DFT results

amorphous Se0.64Ge0.25Si0.11 | r2SCAN+rVV10 (remark: a learned potential made the glass) | harmonic specific heat at 500 K: 0.337 J/g·K | harmonic specific heat at 600 K: 0.340 J/g·K
amorphous Zr0.59Y0.35Ti0.06O1.82 | r2SCAN+rVV10 (remark: a learned potential made the glass) | harmonic specific heat at 500 K: 0.543 J/g·K | harmonic specific heat at 600 K: 0.559 J/g·K
amorphous silicon aluminum oxynitride (Al/(Si+Al) = 0.31, N/(N+O) = 0.65) | r2SCAN+rVV10 (remark: a learned potential made the glass) | harmonic specific heat at 500 K: 0.973 J/g·K | harmonic specific heat at 600 K: 1.04 J/g·K
amorphous Si0.94Ge0.06Ox | r2SCAN+rVV10 (remark: a learned potential made the glass; the cells have voids) | harmonic specific heat at 100 K: 0.253 J/g·K | harmonic specific heat at 150 K: 0.397 J/g·K | harmonic specific heat at 200 K: 0.518 J/g·K | harmonic specific heat at 250 K: 0.621 J/g·K | harmonic specific heat at 300 K: 0.708 J/g·K | harmonic specific heat at 400 K: 0.841 J/g·K
amorphous Ge29Sb19Si13Se39 | r2SCAN+rVV10 (remark: a learned potential made the glass) | harmonic specific heat at 500 K: 0.309 J/g·K | harmonic specific heat at 600 K: 0.311 J/g·K
amorphous Si0.64Sr0.29Al0.07O1.68 | r2SCAN+rVV10 (remark: a learned potential made the glass) | harmonic specific heat at 500 K: 0.759 J/g·K | harmonic specific heat at 600 K: 0.801 J/g·K
amorphous Si84B16 oxynitride with 59% N | r2SCAN+rVV10 (remark: a learned potential made the glass) | harmonic specific heat at 100 K: 0.189 J/g·K | harmonic specific heat at 150 K: 0.344 J/g·K | harmonic specific heat at 200 K: 0.485 J/g·K | harmonic specific heat at 250 K: 0.610 J/g·K | harmonic specific heat at 300 K: 0.717 J/g·K | harmonic specific heat at 400 K: 0.881 J/g·K
amorphous silicon boron oxynitride (B/(Si+B) = 0.4, N/(N+O) = 0.48) | r2SCAN+rVV10 (remark: a learned potential made the glass) | harmonic specific heat at 500 K: 1.05 J/g·K | harmonic specific heat at 600 K: 1.14 J/g·K
amorphous Se0.81Ga0.19 | r2SCAN+rVV10 (remark: a learned potential made the glass) | harmonic specific heat at 100 K: 0.227 J/g·K | harmonic specific heat at 150 K: 0.269 J/g·K | harmonic specific heat at 200 K: 0.290 J/g·K | harmonic specific heat at 250 K: 0.301 J/g·K | harmonic specific heat at 300 K: 0.307 J/g·K | harmonic specific heat at 400 K: 0.314 J/g·K
amorphous Si0.71P0.15Zr0.14O2.08 | r2SCAN+rVV10 (remark: a learned potential made the glass) | harmonic specific heat at 500 K: 0.862 J/g·K | harmonic specific heat at 600 K: 0.917 J/g·K
amorphous silicon-carbon-nitrogen-hydrogen (13 at.% Si, 63 at.% C, 6 at.% N and 18 at.% H, density 2.643 g/cm³) | r2SCAN+rVV10 (remark: a learned potential made the glass; the glass is under strong stress) | harmonic specific heat at 500 K: 1.23 J/g·K | harmonic specific heat at 600 K: 1.38 J/g·K
amorphous Zr0.41Si0.33Hf0.26O2 | r2SCAN+rVV10 (remark: a learned potential made the glass) | harmonic specific heat at 500 K: 0.513 J/g·K | harmonic specific heat at 600 K: 0.535 J/g·K